{"compound": "Sr₂Pt₃Cu", "space_group": "R3̄m", "method": "hybrid DFT (HSE06)", "calculated energy band gap [eV]": 0.0}
{"compound": "HgSiF6", "space_group": "R-3", "system": "on the lattice of HgGeF6", "method": "hybrid DFT (HSE06)", "calculated energy band gap [eV]": 5.3}
{"compound": "Ti₄C₂SbAs", "space_group": "P6̄m2", "system": "using the Sc₄C₂SbAs cell parameters", "method": "DFT (r2SCAN)", "calculated energy band gap [eV]": 0.0}
{"compound": "Zr₃TaNi₂", "space_group": "Fmm2", "method": "r2SCAN+rVV10", "calculated energy band gap [eV]": 0.0}
{"compound": "Tl₂ZrF₆", "space_group": "P3̄m1", "system": "under 5 GPa", "method": "hybrid DFT (HSE06)", "calculated energy band gap [eV]": 5.8}
{"compound": "K₂NaTaO₈", "space_group": "I4̄2m", "method": "mTASK", "calculated energy band gap [eV]": 5.1}
{"compound": "CoNiAu₂Sn₈", "space_group": "I4/mmm", "method": "DFT-PBEsol", "calculated energy band gap [eV]": 0.0}
{"compound": "CaWO4", "space_group": "I41/a", "system": "+3.38% shear strain between [110] and [001]", "method": "HISS", "calculated energy band gap [eV]": 6.7}